Computed values

* InCaN, (100) surface slab, thickness: approx. 11 Å, indexing: ordered cell: SCAN+rVV10 vacuum work function 3.18 eV
* La3In2Ga2 (C2/m), (001) surface, 7.8 Å film: HSE06 vacuum work function 3.24 eV
* AgPt4, (101) surface slab, ~10 Å thick ({531} of the parent cubic lattice): HSE06 vacuum work function 5.10 eV
* ZrBrCl, neutral Zr vacancy in a sheet, 36-atom cell: PBEsol (remark: doubtful: the run may have ended in a false, metastable or unconverged electronic or spin state) vacuum work function 4.50 eV
* RuTa2 (I4/mmm), (001)-oriented surface, thickness t = 19.3 Å: HISS+SOC vacuum work function 4.22 eV
* Sr2P (Fd-3m), (110)-oriented surface, thickness t = 11.0 Å: MS-B86bl vacuum work function 2.53 eV
* SrAuGa2Sn (Imm2), (100) surface, 8.7 Å film: PBEsol vacuum work function 3.89 eV
* BiCu3Ba2O6 (P4/mmm), (101)-oriented surface, thickness t = 7.3 Å: r2SCAN+rVV10 vacuum work function 3.23 eV
* PdAu4Ag3 (I4/mmm), (100) surface, 6.1 Å film: r2SCAN vacuum work function 4.79 eV
* Ca3AuIn3Ge2 (P-62m), (10-10) surface, 12.7 Å film: optB88-vdW vacuum work function 3.36 eV
* Co2FeB (Pnma), (010)-oriented surface, thickness t = 13.0 Å: HSE06 (remark: doubtful) vacuum work function 3.92 eV
* InNi2Pu2 (P4/mbm), (100)-oriented surface, thickness t = 3.5 Å: HSE06 (remark: not the ground state) vacuum work function 2.68 eV